Calculated properties

Calculations on the (100) surface of IrCo2Pt (I-4m2) (3.7 Å film) with DFT-PBEsol yield a work function of 5.20 eV.
Calculations on a (1 1 0) slab of intermetallic TiWRu2 (P4/mmm, No. 123) (film thickness 10.4 Å) with DFT (r2SCAN) yield a work function of 4.65 eV.